| Compound | Space group | Case | Method | Remark | Result | experiment |
|---|---|---|---|---|---|---|
| (11-20) wurtzite cadmium sulphide surface | - | 12.6 Å thick | GGA-PBE | - | ionization potential 6.07 eV | CdS (P63mc): ionisation energy = 7.21 eV |
| matlockite (PbFCl) | - | (100) face, 10.2 Å thick | GGA-PBEsol | - | mean distance to the nearest neighbour 2.592 Å; distance between the film's outermost nuclei 8.170 Å; shortest distance between two atoms 2.293 Å | - |
| monoclinic gallium aluminum sulfide (Ga3AlS6) | No. 8 | (010) face, 5.5 Å thick | GGA-PBE | doubtful: the cells may differ in a second way, such as a distortion that only some of them made, so their differences needn't come from the stated change | surface energy 0.16 J/m² | - |
| (100) tetragonal hafnium titanate surface | No. 113 | 9.5 Å thick | SevenNet-l3i5 (machine-learned potential) | - | surface energy 0.87 J/m² | - |
| CaHfO2Te | I4mm | (100) surface, 3.8 Å film | r²SCAN | - | electron affinity 2.51 eV | - |
| (11-20) h-scandium nitride surface | - | 5.5 Å thick | LDA | doubtful: it includes the strain energy of another functional's geometry | surface energy 1.71 J/m² | - |
| (110) tetragonal Co-Pt-Ni compound CoPt3Ni2 surface | No. 123 | 7.5 Å thick | GGA-PBEsol | - | mean distance to the nearest neighbour 2.540 Å; distance between the film's outermost nuclei 5.625 Å; shortest distance between two atoms 2.514 Å | - |
| monoclinic potassium gallium phosphide (K3GaP2) | No. 15 | - | optB88-vdW | - | mean electron mass 0.33 electron masses | - |
| (001) rock-salt sodium bromide surface | - | 12.1 Å thick | GGA-PBE | - | mean distance to the nearest neighbour 2.979 Å; distance between the film's outermost nuclei 9.172 Å; shortest distance between two atoms 2.945 Å | - |
| orthorhombic cobalt zirconium silicide (Co2ZrSi2) | No. 69 | neutral Si vacancy, (110) biaxial strain ε = -1% (indexed on the ordered crystal's axes), 25 atoms per cell | GGA-PBE | - | density of states within about 0.4 eV of the Fermi level 0.727 states/eV per atom | - |
| monoclinic indium gallium phosphide (In3GaP4) | No. 8 | - | MACE-MPA-0 (machine-learned potential) | - | volume 25.3 Å³ per atom | - |
| rhombohedral Li2NbSbO6 | No. 146 | - | r²SCAN | - | computed widest gap near the Fermi level 3.110 eV; computed gap between filled and empty levels 3.110 eV | - |
| trigonal scandium yttrium aluminum nitride (ScYAlN3) | No. 156 | (11-20) face, 4.7 Å thick | GGA-PBE | - | electron affinity 2.74 eV | - |
| chalcopyrite InGaP2 | - | Fe-on-Ga substitution, 1/8 substitution | GGA-PBEsol | doubtful: the moment doesn't fit the electron count, so bands are partly filled on this k-mesh | net spin moment of the cell 3.593 μB; largest spin moment on one atom 2.620 μB | - |
| monoclinic niobium vanadium nitride (Nb5VN3) | No. 8 | - | PET-OMat-S (machine-learned potential) | - | bulk modulus 237 GPa | - |
| trigonal lithium thiogallate | No. 164 | Br-on-S substitution, 1/18 substitution | rSCAN | doubtful: it includes the strain energy of another functional's geometry | substitution energy 0.51 eV | - |
| (001) MnP-type nickel monosilicide surface | No. 62 | 5.5 Å thick | GGA-PBE | - | density of states within about 0.2 eV of the Fermi level 0.567 states/eV per atom | - |
| trigonal cadmium tin chloride (CdSn2Cl6) | No. 162 | - | LDA | - | volume 26.1 Å³ per atom | - |
| orthorhombic tungsten molybdenum silicide (W2MoSi6) | No. 69 | neutral Mo on the Si site (next to 3 Mo, 5 Si and 2 W), supercell size: 27 atoms | GGA-PBE | doubtful | density of states within about 0.4 eV of the Fermi level 0.332 states/eV per atom | - |
| hexagonal-diamond Ge | P63/mmc | (0001) surface, 13.4 Å film, hydrogen-capped | rSCAN | - | computed smallest direct gap 0.230 eV | - |
| LiSc2Pt | Fm-3m | Ti substituting for Sc, 1 in 16 | GGA-PBEsol | - | substitution energy 0.75 eV | - |
| orthorhombic magnesium scandium boride (MgScB4) | No. 47 | neutral B self-interstitial, supercell size: 24 atoms | GGA-PBEsol | - | largest shift of a host atom 0.742 Å | - |
| monoclinic scandium indium gallium nitride (Sc3InGaN5) | No. 8 | neutral Sc vacancy (site 3 of 3), pure-element reservoirs, 30-atom supercell | MACE-MPA-0 (machine-learned potential) | - | defect formation energy 7.03 eV | - |
| monoclinic Bi4AsTe2Se2Br | No. 8 | - | r2SCAN+rVV10 | - | volume 31.9 Å³ per atom | - |